Relaxed structures from a DFT study of interstitial O at the Σ5 (310)[001] symmetric tilt grain boundary in bcc Mo; one O atom per 0.31 nm² of boundary, pulled along its normal at 0 K with the lateral lattice held, 52-site bicrystal 5.2 Å across at its narrowest with boundaries 13 Å apart

They can include metastable forms, forms that only their symmetry keeps from distorting, and reference structures, such as a clean host or a free molecule. Many lattices were held, and may come from another functional. Learned potentials proposed many of the starting structures, and made any amorphous part.

A periodic cell (52 Mo and 2 O atoms), relaxed in r2SCAN with the lattice held, which leaves a compressive stress of 3.2 GPa along z:
54
Lattice="6.3104 0 0 -1.5776 4.9888 0 0 0 26.4283" pbc="T T T"
Mo 1.382 4.344 0.05
Mo 1.064 1.445 1.25
Mo 4.282 1.48 1.182
Mo -0.341 3.496 2.191
Mo 2.809 3.512 2.172
Mo 2.774 0.483 3.129
Mo 5.918 0.471 3.112
Mo 1.211 2.489 4.141
Mo 4.357 2.479 4.141
Mo -0.379 4.476 5.129
Mo 2.776 4.468 5.127
Mo -0.377 1.477 6.11
Mo 2.777 1.477 6.108
Mo 1.199 3.479 7.114
Mo 4.351 3.484 7.11
Mo 1.198 0.487 8.091
Mo 4.351 0.488 8.089
Mo -0.367 2.477 9.082
Mo 2.78 2.481 9.083
Mo 1.184 4.484 10.109
Mo 4.345 4.477 10.096
Mo 1.218 1.45 11.024
Mo 4.403 1.466 11.029
Mo -0.546 3.539 12.001
Mo 2.656 3.48 12.076
Mo -0.122 0.633 13.182
O 1.615 1.864 13.188
Mo 3.342 0.648 13.264
Mo 0.441 3.513 14.396
Mo 3.659 3.548 14.464
Mo 1.914 1.481 15.387
Mo 5.064 1.497 15.405
Mo -1.195 4.521 16.326
Mo 1.949 4.51 16.344
Mo 0.366 2.514 17.355
Mo 3.512 2.503 17.355
Mo 1.947 0.524 18.342
Mo 5.102 0.517 18.344
Mo 1.946 3.515 19.323
Mo 5.1 3.515 19.325
Mo 0.372 1.508 20.325
Mo 3.524 1.513 20.328
Mo 0.373 4.504 21.303
Mo 3.525 4.505 21.305
Mo 1.944 2.512 22.297
Mo 5.091 2.516 22.296
Mo 0.378 0.515 23.31
Mo 3.539 0.508 23.323
Mo 0.32 3.526 24.243
Mo 3.506 3.542 24.237
Mo 5.27 1.454 25.215
Mo 2.067 1.513 25.29
O 3.109 3.129 26.401
Mo 4.846 4.36 26.396

A periodic cell (52 Mo and 2 O atoms), relaxed in r2SCAN with the lattice held, which leaves a tensile stress of 8.9 GPa along z:
54
Lattice="6.3104 0 0 -1.5776 4.9888 0 0 0 27.2212" pbc="T T T"
Mo 1.362 4.345 0.036
Mo 4.255 1.502 1.223
Mo 1.053 1.458 1.306
Mo 2.791 3.531 2.248
Mo -0.364 3.514 2.276
Mo 2.763 0.5 3.233
Mo 5.906 0.49 3.217
Mo 1.193 2.498 4.271
Mo 4.339 2.491 4.271
Mo -0.395 4.48 5.289
Mo 2.76 4.474 5.283
Mo -0.393 1.476 6.296
Mo 2.761 1.475 6.294
Mo 1.183 3.47 7.326
Mo 4.335 3.477 7.321
Mo 1.182 0.471 8.33
Mo 4.335 0.473 8.323
Mo -0.383 2.456 9.348
Mo 2.764 2.461 9.35
Mo 4.336 4.448 10.388
Mo 1.174 4.458 10.405
Mo 1.2 1.424 11.34
Mo 4.384 1.435 11.339
Mo -0.576 3.519 12.347
Mo 2.63 3.459 12.459
Mo -0.124 0.6 13.583
Mo 3.361 0.644 13.646
O 1.614 1.841 13.572
Mo 0.467 3.488 14.834
Mo 3.669 3.532 14.917
Mo 1.931 1.459 15.858
Mo 5.087 1.477 15.886
Mo -1.184 4.501 16.827
Mo 1.959 4.491 16.844
Mo 0.383 2.499 17.882
Mo 3.529 2.492 17.882
Mo 1.963 0.516 18.894
Mo 5.118 0.51 18.9
Mo 1.962 3.515 19.905
Mo 5.115 3.514 19.907
Mo 0.388 1.513 20.932
Mo 3.54 1.521 20.936
Mo 0.388 4.517 21.934
Mo 3.541 4.519 21.94
Mo 1.959 2.529 22.96
Mo 5.106 2.534 22.958
Mo 0.387 0.542 23.999
Mo 3.549 0.532 24.016
Mo 0.338 3.556 24.95
Mo 3.523 3.565 24.95
Mo 5.298 1.472 25.957
Mo 2.093 1.53 26.069
O 3.109 3.149 27.183
Mo 4.846 4.39 27.194

A periodic cell (52 Mo and 2 O atoms), relaxed in r2SCAN with the lattice held, which leaves a tensile stress of 16.3 GPa along z:
54
Lattice="6.3104 0 0 -1.5776 4.9888 0 0 0 28.014" pbc="T T T"
Mo 1.403 4.376 0.025
Mo 1.081 1.472 1.385
Mo 4.267 1.467 1.365
Mo -0.399 3.51 2.338
Mo 2.753 3.482 2.423
Mo 2.745 0.47 3.368
Mo 5.889 0.476 3.352
Mo 1.166 2.464 4.426
Mo 4.317 2.466 4.438
Mo -0.415 4.443 5.456
Mo 2.741 4.445 5.468
Mo -0.415 1.439 6.489
Mo 2.741 1.435 6.489
Mo 1.163 3.426 7.541
Mo 4.317 3.431 7.536
Mo 1.16 0.419 8.544
Mo 4.312 0.425 8.561
Mo -0.408 2.406 9.611
Mo 2.743 2.409 9.606
Mo 1.156 4.404 10.688
Mo 4.319 4.387 10.67
Mo 1.193 1.357 11.577
Mo 4.381 1.389 11.649
Mo -0.654 3.487 12.71
Mo 2.621 3.45 12.873
O 1.627 1.765 13.61
Mo -0.124 0.603 13.993
Mo 3.324 0.623 14.032
Mo 0.46 3.533 15.372
Mo 3.646 3.528 15.391
Mo 5.126 1.49 16.345
Mo 1.974 1.518 16.43
Mo -1.162 4.524 17.358
Mo 1.982 4.53 17.375
Mo 0.409 2.534 18.444
Mo 3.561 2.535 18.433
Mo 1.985 0.555 19.474
Mo 5.142 0.556 19.462
Mo 1.985 3.564 20.496
Mo 5.142 3.56 20.496
Mo 0.41 1.568 21.542
Mo 3.564 1.573 21.547
Mo 0.415 4.574 22.567
Mo 3.567 4.58 22.551
Mo 1.984 2.591 23.613
Mo 5.135 2.593 23.617
Mo 0.408 0.613 24.676
Mo 3.571 0.595 24.695
Mo 3.533 3.642 25.584
Mo 0.346 3.61 25.656
Mo 5.381 1.513 26.716
Mo 2.107 1.549 26.881
O 3.1 3.234 27.617
Mo 4.852 4.396 28.001

A periodic cell (52 Mo and 2 O atoms), relaxed in r2SCAN with the lattice held, which leaves a tensile stress of 20.8 GPa along z:
54
Lattice="6.3104 0 0 -1.5776 4.9888 0 0 0 28.8069" pbc="T T T"
Mo 4.811 4.246 0.13
Mo 1.263 4.283 0.084
Mo 1.084 1.382 1.452
Mo 4.28 1.369 1.537
Mo -0.432 3.402 2.436
Mo 2.733 3.328 2.561
Mo 2.72 0.341 3.508
Mo 5.861 0.363 3.497
Mo 1.135 2.337 4.583
Mo 4.283 2.346 4.603
Mo -0.444 4.313 5.619
Mo 2.713 4.322 5.641
Mo 2.713 1.309 6.674
Mo 5.865 1.311 6.676
Mo 1.134 3.294 7.729
Mo 4.291 3.295 7.729
Mo 1.132 0.282 8.753
Mo 4.281 0.289 8.769
Mo -0.439 2.271 9.846
Mo 2.705 2.272 9.83
Mo 4.29 4.241 10.882
Mo 1.117 4.266 10.906
Mo 1.199 1.207 11.847
Mo 4.374 1.266 11.894
Mo -0.875 3.322 13.058
Mo 2.665 3.466 13.297
O 1.729 1.69 13.775
Mo 3.467 0.717 14.487
Mo -0.079 0.754 14.532
Mo 0.453 3.633 15.94
Mo 3.648 3.619 15.855
Mo 5.164 1.599 16.839
Mo 1.999 1.673 16.965
Mo -1.129 4.638 17.9
Mo 2.012 4.66 17.91
Mo 0.449 2.656 19.006
Mo 3.598 2.664 18.986
Mo 2.019 0.679 20.044
Mo 5.176 0.688 20.022
Mo -1.134 3.69 21.079
Mo 2.018 3.692 21.077
Mo 0.442 1.706 22.131
Mo 3.599 1.707 22.132
Mo 0.452 4.712 23.172
Mo 3.601 4.719 23.155
Mo 2.028 2.729 24.233
Mo 5.171 2.73 24.249
Mo 3.615 0.735 25.309
Mo 0.442 0.761 25.284
Mo 0.358 3.735 26.297
Mo 3.533 3.793 26.25
Mo 5.608 1.68 27.462
Mo 2.065 1.535 27.7
O 3.002 3.311 28.177

A periodic cell (52 Mo and 2 O atoms), relaxed in r2SCAN with the lattice held, which leaves a tensile stress of 23.5 GPa along z:
54
Lattice="6.3104 0 0 -1.5776 4.9888 0 0 0 29.5997" pbc="T T T"
Mo 4.864 4.153 0.121
Mo 1.134 4.029 0.436
Mo 1.093 1.197 1.485
Mo 4.223 1.211 1.742
Mo -0.483 3.213 2.589
Mo 2.692 3.132 2.684
Mo 2.686 0.149 3.652
Mo 5.823 0.186 3.659
Mo 1.106 2.151 4.73
Mo 4.254 2.165 4.779
Mo -0.477 4.13 5.796
Mo 2.682 4.135 5.812
Mo 2.686 1.129 6.856
Mo 5.838 1.121 6.855
Mo 1.106 3.104 7.902
Mo 4.267 3.108 7.919
Mo 1.105 0.098 8.961
Mo 4.256 0.102 8.969
Mo 2.672 2.084 10.029
Mo -0.474 2.081 10.058
Mo 1.092 4.086 11.084
Mo 4.264 4.055 11.085
Mo 4.328 1.031 12.104
Mo 1.275 1.051 12.118
Mo 5.248 3.138 13.392
Mo 2.794 3.355 13.581
O 1.8 1.609 14.02
Mo -0.124 0.845 14.921
Mo 3.607 0.97 15.236
Mo 3.647 3.802 16.286
Mo 0.518 3.788 16.542
Mo 5.224 1.786 17.389
Mo 2.049 1.868 17.484
Mo -1.082 4.814 18.459
Mo 2.055 4.851 18.452
Mo 3.635 2.848 19.529
Mo 0.487 2.834 19.579
Mo 2.059 0.864 20.611
Mo 5.218 0.869 20.596
Mo -1.097 3.878 21.655
Mo 2.055 3.871 21.656
Mo 0.474 1.892 22.719
Mo 3.636 1.895 22.702
Mo 0.485 4.897 23.768
Mo 3.636 4.902 23.761
Mo 2.07 2.915 24.829
Mo 5.215 2.918 24.858
Mo 0.477 0.944 25.885
Mo 3.65 0.914 25.884
Mo 3.467 3.949 26.919
Mo 0.414 3.968 26.903
Mo -0.507 1.861 28.191
Mo 1.947 1.644 28.381
O 2.94 3.391 28.82

A periodic cell (52 Mo and 2 O atoms), relaxed in r2SCAN with the lattice held, which leaves a tensile stress of 20.5 GPa along z:
54
Lattice="6.3104 0 0 -1.5776 4.9888 0 0 0 30.3926" pbc="T T T"
Mo -0.868 4.065 0.706
Mo 2.261 4.004 0.827
Mo 5.38 1.086 1.674
Mo 2.282 0.971 1.84
Mo 0.702 3.009 2.783
Mo 3.851 3.047 2.777
Mo 0.701 0.026 3.823
Mo 3.852 0.047 3.897
Mo 2.275 2.016 4.902
Mo 5.433 2.016 4.909
Mo 0.701 4.003 5.95
Mo 3.85 3.985 5.945
Mo 0.698 0.993 6.993
Mo 3.853 0.992 7.014
Mo 2.283 2.958 8.016
Mo -0.876 2.979 8.074
Mo 0.698 4.944 9.091
Mo 3.845 4.957 9.089
Mo 0.704 1.941 10.205
Mo 3.841 1.973 10.151
Mo 2.252 3.988 11.06
Mo -0.878 3.944 11.334
Mo 2.293 0.931 12.168
Mo 5.447 1.008 12.202
Mo 0.41 2.711 13.43
O 2.362 1.761 14.081
Mo 4.341 2.746 14.749
Mo 5.607 0.928 15.874
Mo 2.47 0.998 16.014
Mo -0.649 3.913 16.854
Mo 2.452 4.032 17.02
Mo 0.882 1.952 17.956
Mo 4.032 1.991 17.961
Mo 4.033 4.974 19.001
Mo 0.883 4.952 19.077
Mo -0.697 2.983 20.088
Mo 2.46 2.983 20.082
Mo 0.887 1.014 21.123
Mo 4.035 0.996 21.13
Mo 0.884 4.007 22.194
Mo 4.039 4.006 22.173
Mo 2.455 2.041 23.196
Mo 5.614 2.019 23.252
Mo 0.893 0.042 24.267
Mo 4.04 0.054 24.274
Mo 0.9 3.025 25.33
Mo 4.036 3.056 25.384
Mo 2.487 1.014 26.242
Mo 5.618 1.051 26.507
Mo -0.705 3.981 27.372
Mo 2.458 4.072 27.361
Mo 4.319 2.286 28.59
O 2.375 3.255 29.28
Mo 0.391 2.266 29.966

A periodic cell (52 Mo and 2 O atoms), relaxed in r2SCAN with the lattice held, which leaves a tensile stress of 25.1 GPa along z:
54
Lattice="6.3104 0 0 -1.5776 4.9888 0 0 0 29.9962" pbc="T T T"
Mo 4.93 4.175 0.099
Mo 1.145 4 0.471
Mo 1.094 1.187 1.519
Mo 4.204 1.189 1.841
Mo -0.49 3.206 2.654
Mo 2.688 3.117 2.766
Mo 2.68 0.133 3.729
Mo 5.819 0.173 3.743
Mo 1.101 2.139 4.813
Mo 4.251 2.153 4.871
Mo -0.483 4.116 5.891
Mo 2.676 4.121 5.908
Mo 2.682 1.114 6.953
Mo 5.833 1.105 6.954
Mo 1.101 3.088 8.004
Mo 4.265 3.09 8.022
Mo 1.101 0.081 9.073
Mo 4.252 0.083 9.08
Mo 2.666 2.063 10.141
Mo -0.479 2.063 10.174
Mo 4.261 4.035 11.204
Mo 1.095 4.065 11.207
Mo 4.319 1.014 12.237
Mo 1.31 1.04 12.259
Mo 5.215 3.137 13.523
Mo 2.794 3.347 13.727
O 1.789 1.607 14.183
Mo -0.186 0.826 15.099
Mo 3.598 1 15.468
Mo 3.648 3.813 16.517
Mo 0.538 3.812 16.838
Mo 5.233 1.795 17.652
Mo 2.055 1.883 17.763
Mo -1.076 4.828 18.741
Mo 2.063 4.868 18.727
Mo 3.642 2.861 19.81
Mo 0.492 2.848 19.869
Mo 2.067 0.88 20.905
Mo 5.226 0.884 20.889
Mo -1.091 3.896 21.952
Mo 2.061 3.887 21.951
Mo 0.478 1.911 23.02
Mo 3.642 1.913 23.001
Mo 0.491 4.918 24.078
Mo 3.642 4.92 24.07
Mo 2.076 2.938 25.139
Mo 5.222 2.938 25.172
Mo 3.648 0.936 26.205
Mo 0.482 0.965 26.201
Mo 0.424 3.986 27.234
Mo 3.433 3.961 27.257
Mo -0.471 1.864 28.52
Mo 1.949 1.653 28.724
O 2.955 3.394 29.181

A periodic cell (52 Mo and 2 O atoms), relaxed in r2SCAN with the lattice held, which leaves a tensile stress of 25.6 GPa along z:
54
Lattice="6.3104 0 0 -1.5776 4.9888 0 0 0 30.1944" pbc="T T T"
Mo -1.324 4.198 0.055
Mo 1.165 3.965 0.487
Mo 1.104 1.174 1.536
Mo 4.2 1.159 1.897
Mo -0.489 3.189 2.69
Mo 2.693 3.098 2.812
Mo 2.683 0.111 3.77
Mo 5.824 0.152 3.79
Mo 1.105 2.12 4.855
Mo 4.256 2.133 4.919
Mo -0.48 4.097 5.94
Mo 2.68 4.102 5.958
Mo 2.686 1.094 7.002
Mo 5.837 1.085 7.003
Mo 1.105 3.067 8.053
Mo 4.27 3.069 8.073
Mo 1.105 0.061 9.127
Mo 4.256 0.06 9.135
Mo -0.476 2.042 10.231
Mo 2.67 2.041 10.195
Mo 1.102 4.042 11.265
Mo 4.263 4.013 11.257
Mo 1.335 1.028 12.325
Mo 4.319 0.997 12.298
Mo 5.202 3.125 13.579
Mo 2.797 3.335 13.792
O 1.786 1.595 14.262
Mo -0.23 0.798 15.164
Mo 3.585 1.019 15.583
Mo 3.644 3.814 16.631
Mo 0.546 3.827 16.986
Mo 5.235 1.799 17.783
Mo 2.053 1.891 17.903
Mo -1.077 4.836 18.882
Mo 2.064 4.877 18.863
Mo 3.642 2.868 19.948
Mo 0.491 2.856 20.011
Mo 2.067 0.887 21.049
Mo 5.227 0.892 21.031
Mo -1.09 3.904 22.095
Mo 2.061 3.894 22.094
Mo 3.642 1.922 23.145
Mo 0.477 1.921 23.164
Mo 0.491 4.929 24.228
Mo 3.642 4.929 24.219
Mo 2.076 2.949 25.287
Mo 5.223 2.947 25.323
Mo 0.484 0.976 26.348
Mo 3.644 0.949 26.357
Mo 0.428 3.993 27.391
Mo 3.41 3.962 27.418
Mo -0.455 1.866 28.669
Mo 1.948 1.655 28.883
O 2.963 3.394 29.356

A periodic cell (52 Mo and 2 O atoms), relaxed in PBEsol with the lattice held, which leaves a compressive stress of 3.3 GPa along z:
54
Lattice="6.2637 0 0 -1.5659 4.9519 0 0 0 26.233" pbc="T T T"
Mo 1.377 4.287 0.052
Mo 1.058 1.433 1.231
Mo 4.268 1.463 1.165
Mo 2.802 3.491 2.148
Mo -0.328 3.478 2.178
Mo 2.765 0.486 3.102
Mo 5.887 0.473 3.095
Mo 1.214 2.471 4.105
Mo 4.337 2.46 4.106
Mo -0.364 4.445 5.088
Mo 2.769 4.435 5.082
Mo -0.363 1.468 6.062
Mo 2.769 1.467 6.058
Mo 1.203 3.454 7.056
Mo 4.332 3.46 7.052
Mo 1.203 0.485 8.029
Mo 4.331 0.485 8.023
Mo -0.354 2.46 9.01
Mo 2.772 2.463 9.01
Mo 1.19 4.446 10.022
Mo 4.325 4.443 10.012
Mo 1.224 1.436 10.941
Mo 4.38 1.453 10.94
Mo -0.521 3.513 11.905
Mo 2.657 3.453 11.976
Mo -0.13 0.663 13.074
O 1.601 1.866 13.089
Mo 3.318 0.663 13.169
Mo 0.425 3.488 14.281
Mo 3.635 3.517 14.347
Mo 1.892 1.46 15.264
Mo 5.022 1.473 15.294
Mo -1.194 4.478 16.211
Mo 1.929 4.465 16.218
Mo 0.357 2.491 17.222
Mo 3.481 2.479 17.221
Mo 1.925 0.515 18.198
Mo 5.058 0.505 18.205
Mo 1.926 3.483 19.175
Mo 5.057 3.482 19.178
Mo 0.363 1.491 20.169
Mo 3.491 1.497 20.172
Mo 0.363 4.466 21.139
Mo 3.491 4.465 21.146
Mo 1.922 2.487 22.127
Mo 5.048 2.49 22.127
Mo 0.369 0.507 23.128
Mo 3.504 0.505 23.139
Mo 0.314 3.497 24.057
Mo 3.47 3.514 24.058
Mo 5.215 1.437 25.021
Mo 2.038 1.497 25.093
O 3.093 3.084 26.206
Mo 4.824 4.288 26.191

A periodic cell (52 Mo and 2 O atoms), relaxed in PBEsol with the lattice held, which leaves a tensile stress of 9.0 GPa along z:
54
Lattice="6.2637 0 0 -1.5659 4.9519 0 0 0 27.02" pbc="T T T"
Mo 1.357 4.282 0.044
Mo 4.236 1.488 1.198
Mo 1.042 1.446 1.284
Mo 2.776 3.516 2.226
Mo -0.357 3.5 2.26
Mo 2.747 0.508 3.207
Mo 5.868 0.498 3.201
Mo 1.189 2.486 4.235
Mo 4.312 2.478 4.235
Mo 2.745 4.447 5.239
Mo -0.387 4.456 5.248
Mo -0.386 1.474 6.248
Mo 2.744 1.472 6.245
Mo 1.179 3.451 7.267
Mo 4.308 3.458 7.262
Mo 1.18 0.477 8.268
Mo 4.308 0.477 8.259
Mo -0.378 2.446 9.276
Mo 2.748 2.451 9.276
Mo 1.172 4.428 10.316
Mo 4.307 4.421 10.303
Mo 1.198 1.421 11.256
Mo 4.354 1.43 11.254
Mo -0.548 3.503 12.248
Mo 2.627 3.442 12.356
Mo -0.136 0.647 13.475
O 1.59 1.859 13.478
Mo 3.325 0.673 13.553
Mo 0.446 3.467 14.708
Mo 3.639 3.51 14.794
Mo 1.907 1.44 15.736
Mo 5.039 1.456 15.769
Mo 1.935 4.447 16.716
Mo -1.186 4.457 16.711
Mo 0.37 2.478 17.745
Mo 3.493 2.469 17.745
Mo 1.937 0.508 18.748
Mo 5.069 0.5 18.758
Mo 1.938 3.483 19.754
Mo 5.069 3.481 19.758
Mo 0.374 1.497 20.772
Mo 3.503 1.504 20.777
Mo 0.374 4.478 21.769
Mo 3.503 4.479 21.778
Mo 1.935 2.504 22.786
Mo 5.06 2.509 22.786
Mo 0.375 0.535 23.813
Mo 3.511 0.528 23.826
Mo 0.329 3.525 24.764
Mo 3.485 3.534 24.766
Mo 5.231 1.453 25.758
Mo 2.056 1.513 25.866
O 3.092 3.097 26.99
Mo 4.818 4.309 26.985

A periodic cell (52 Mo and 2 O atoms), relaxed in PBEsol with the lattice held, which leaves a tensile stress of 16.6 GPa along z:
54
Lattice="6.2637 0 0 -1.5659 4.9519 0 0 0 27.807" pbc="T T T"
Mo 1.421 4.284 0.043
Mo 4.233 1.458 1.318
Mo 1.062 1.455 1.354
Mo -0.399 3.501 2.324
Mo 2.723 3.479 2.409
Mo 2.721 0.485 3.339
Mo 5.843 0.49 3.335
Mo 1.154 2.461 4.39
Mo 4.283 2.461 4.399
Mo -0.415 4.43 5.415
Mo 2.718 4.429 5.426
Mo -0.417 1.449 6.439
Mo 2.717 1.443 6.44
Mo 1.151 3.42 7.481
Mo 4.281 3.424 7.475
Mo 1.149 0.436 8.483
Mo 4.278 0.441 8.499
Mo -0.412 2.409 9.537
Mo 2.72 2.411 9.531
Mo 1.146 4.387 10.598
Mo 4.281 4.368 10.585
Mo 1.178 1.374 11.489
Mo 4.342 1.395 11.575
Mo -0.617 3.485 12.61
Mo 2.623 3.445 12.764
O 1.589 1.804 13.499
Mo -0.135 0.661 13.89
Mo 3.265 0.665 13.947
Mo 0.446 3.493 15.225
Mo 3.619 3.495 15.259
Mo 5.082 1.45 16.227
Mo 1.959 1.474 16.313
Mo -1.16 4.461 17.239
Mo 1.962 4.466 17.243
Mo 0.4 2.49 18.303
Mo 3.529 2.49 18.294
Mo 1.965 0.521 19.329
Mo 5.098 0.52 19.318
Mo 1.967 3.507 20.343
Mo 5.1 3.501 20.342
Mo 0.402 1.526 21.378
Mo 3.532 1.53 21.384
Mo 0.405 4.508 22.402
Mo 3.535 4.513 22.386
Mo 1.963 2.538 23.434
Mo 5.095 2.54 23.44
Mo 0.402 0.58 24.487
Mo 3.537 0.562 24.501
Mo 3.506 3.574 25.393
Mo 0.342 3.553 25.478
Mo 5.3 1.464 26.512
Mo 2.06 1.505 26.665
O 3.097 3.144 27.406
Mo 4.821 4.289 27.792

A periodic cell (52 Mo and 2 O atoms), relaxed in PBEsol with the lattice held, which leaves a tensile stress of 21.7 GPa along z:
54
Lattice="6.2637 0 0 -1.5659 4.9519 0 0 0 28.594" pbc="T T T"
Mo 3.893 4.041 0.347
Mo 0.825 4.027 0.402
Mo 0.764 1.012 1.356
Mo 3.911 1.072 1.406
Mo -0.798 3.002 2.405
Mo 2.346 2.998 2.46
Mo 2.343 0.021 3.485
Mo 5.48 0.026 3.478
Mo 0.779 1.99 4.517
Mo 3.913 1.991 4.523
Mo -0.786 3.962 5.561
Mo 2.342 3.957 5.559
Mo 2.346 0.98 6.61
Mo 5.475 0.976 6.608
Mo 0.776 2.946 7.647
Mo 3.909 2.947 7.652
Mo -0.792 4.911 8.691
Mo 2.346 4.917 8.685
Mo 2.342 1.939 9.709
Mo 5.486 1.935 9.765
Mo 0.776 3.865 10.763
Mo 3.924 3.925 10.815
Mo 0.797 0.894 11.819
Mo 3.86 0.911 11.768
O 2.363 1.386 13.233
Mo -0.743 2.898 13.23
Mo 2.868 3.355 13.234
Mo 0.797 0.895 14.648
Mo 3.858 0.912 14.698
Mo 0.775 3.867 15.702
Mo 3.923 3.927 15.651
Mo 5.484 1.937 16.7
Mo 2.341 1.941 16.757
Mo -0.794 4.914 17.775
Mo 2.343 4.92 17.781
Mo 0.773 2.95 18.819
Mo 3.906 2.951 18.814
Mo 2.342 0.985 19.857
Mo 5.471 0.981 19.857
Mo -0.791 3.967 20.905
Mo 2.338 3.963 20.906
Mo 0.776 1.996 21.948
Mo 3.908 1.997 21.943
Mo 2.338 0.027 22.981
Mo 5.476 0.034 22.986
Mo 2.341 3.006 24.005
Mo -0.802 3.01 24.063
Mo 0.76 1.021 25.111
Mo 3.908 1.08 25.06
Mo 0.827 4.033 26.064
Mo 3.883 4.054 26.112
Mo 1.815 1.587 27.53
O 2.322 3.555 27.529
Mo 5.429 2.044 27.555

A periodic cell (52 Mo and 2 O atoms), relaxed in PBEsol with the lattice held, which leaves a tensile stress of 26.8 GPa along z:
54
Lattice="6.2637 0 0 -1.5659 4.9519 0 0 0 29.381" pbc="T T T"
Mo 0.797 4.027 0.425
Mo 3.875 4.025 0.385
Mo 0.768 0.997 1.441
Mo 3.91 1.058 1.53
Mo -0.8 2.999 2.52
Mo 2.346 2.993 2.557
Mo 2.35 0.016 3.608
Mo 5.487 0.014 3.593
Mo 0.78 1.984 4.658
Mo 3.915 1.989 4.675
Mo -0.781 3.961 5.728
Mo 2.347 3.953 5.711
Mo 2.349 0.982 6.79
Mo 5.477 0.974 6.773
Mo 0.782 2.946 7.827
Mo 3.917 2.952 7.844
Mo -0.791 4.922 8.909
Mo 2.347 4.92 8.894
Mo 2.349 1.943 9.944
Mo 5.495 1.938 9.982
Mo 0.784 3.878 10.972
Mo 3.926 3.94 11.061
Mo 0.813 0.914 12.119
Mo 3.895 0.911 12.076
Mo -0.83 2.875 13.283
O 2.37 1.368 13.605
Mo 2.963 3.326 13.601
Mo 0.848 0.837 15.095
Mo 3.84 0.873 15.133
Mo 3.932 3.882 16.091
Mo 0.772 3.842 16.206
Mo 2.349 1.91 17.249
Mo 5.487 1.894 17.199
Mo -0.786 4.89 18.293
Mo 2.348 4.903 18.288
Mo 3.911 2.937 19.348
Mo 0.78 2.936 19.364
Mo 2.345 0.982 20.415
Mo 5.476 0.977 20.412
Mo -0.787 3.972 21.47
Mo 2.344 3.967 21.466
Mo 0.778 2.011 22.534
Mo 3.909 2.012 22.518
Mo 2.341 0.045 23.594
Mo 5.475 0.058 23.589
Mo 2.342 3.038 24.632
Mo -0.797 3.054 24.683
Mo 3.92 1.104 25.677
Mo 0.76 1.065 25.79
Mo 0.856 4.072 26.748
Mo 3.845 4.113 26.787
Mo 1.729 1.616 28.282
O 2.323 3.574 28.276
Mo 5.526 2.057 28.598

A periodic cell (52 Mo and 2 O atoms), relaxed in PBEsol with the lattice held, which leaves a tensile stress of 29.3 GPa along z:
54
Lattice="6.2637 0 0 -1.5659 4.9519 0 0 0 30.168" pbc="T T T"
Mo 0.814 4.023 0.442
Mo 3.786 4.035 0.569
Mo 0.781 1.016 1.541
Mo 3.918 1.046 1.681
Mo -0.793 3.02 2.659
Mo 2.351 3.008 2.682
Mo 2.355 0.027 3.737
Mo 5.495 0.021 3.733
Mo 0.781 1.988 4.804
Mo 3.917 1.996 4.837
Mo -0.78 3.963 5.897
Mo 2.349 3.956 5.874
Mo 5.478 0.975 6.941
Mo 2.35 0.983 6.964
Mo 0.782 2.942 8.002
Mo 3.918 2.949 8.033
Mo -0.797 4.918 9.105
Mo 2.343 4.911 9.099
Mo 2.347 1.93 10.155
Mo 5.492 1.919 10.178
Mo 0.779 3.89 11.157
Mo 3.916 3.922 11.294
Mo 0.903 0.901 12.274
Mo 3.884 0.914 12.387
Mo 5.304 2.937 13.347
O 2.334 1.348 13.979
Mo 2.954 3.299 13.996
Mo 3.831 0.867 15.553
Mo 0.95 0.81 15.674
Mo 3.95 3.874 16.498
Mo 0.781 3.878 16.765
Mo 5.491 1.868 17.725
Mo 2.36 1.901 17.764
Mo -0.788 4.88 18.824
Mo 2.353 4.894 18.796
Mo 0.785 2.925 19.908
Mo 3.92 2.925 19.877
Mo 2.344 0.974 20.967
Mo 5.479 0.97 20.967
Mo -0.788 3.966 22.019
Mo 2.347 3.961 22.02
Mo 0.77 2.011 23.11
Mo 3.906 2.01 23.077
Mo 2.338 0.041 24.193
Mo 5.48 0.056 24.161
Mo 2.33 3.034 25.222
Mo -0.799 3.067 25.26
Mo 3.909 1.055 26.218
Mo 0.74 1.061 26.493
Mo 3.733 4.123 27.304
Mo 0.86 4.067 27.44
Mo 1.739 1.636 28.997
O 2.361 3.587 29.014
Mo -0.605 1.995 29.667

A periodic cell (52 Mo and 2 O atoms), relaxed in RPBE with the lattice held, which leaves a compressive stress of 3.3 GPa along z:
54
Lattice="6.3545 0 0 -1.5886 5.0237 0 0 0 26.6131" pbc="T T T"
Mo 1.382 4.361 0.057
Mo 4.334 1.462 1.202
Mo 1.083 1.439 1.26
Mo -0.337 3.507 2.208
Mo 2.838 3.52 2.188
Mo 5.968 0.462 3.138
Mo 2.801 0.472 3.153
Mo 1.229 2.492 4.17
Mo 4.397 2.481 4.172
Mo -0.372 4.492 5.165
Mo 2.806 4.483 5.162
Mo -0.37 1.472 6.152
Mo 2.806 1.472 6.15
Mo 1.218 3.488 7.161
Mo 4.391 3.493 7.158
Mo 1.217 0.475 8.145
Mo 4.391 0.476 8.14
Mo -0.359 2.479 9.142
Mo 2.81 2.482 9.142
Mo 1.202 4.497 10.172
Mo 4.385 4.492 10.161
Mo 1.238 1.444 11.092
Mo 4.445 1.461 11.099
Mo -0.538 3.553 12.083
Mo 2.692 3.499 12.152
Mo -0.124 0.645 13.27
O 1.644 1.862 13.262
Mo 3.379 0.654 13.363
Mo 0.427 3.552 14.509
Mo 3.678 3.575 14.567
Mo 1.922 1.494 15.495
Mo 5.098 1.507 15.515
Mo -1.208 4.552 16.445
Mo 1.96 4.542 16.46
Mo 0.364 2.533 17.478
Mo 3.532 2.522 17.477
Mo 1.955 0.531 18.468
Mo 5.133 0.522 18.472
Mo 1.955 3.542 19.457
Mo 5.131 3.542 19.459
Mo 0.369 1.521 20.464
Mo 3.543 1.526 20.468
Mo 0.37 4.538 21.447
Mo 3.544 4.539 21.452
Mo 1.95 2.532 22.449
Mo 5.12 2.535 22.449
Mo 0.376 0.521 23.467
Mo 3.559 0.517 23.479
Mo 0.316 3.553 24.405
Mo 3.523 3.57 24.399
Mo 5.298 1.461 25.389
Mo 2.068 1.515 25.459
O 3.116 3.153 26.568
Mo 4.885 4.369 26.576
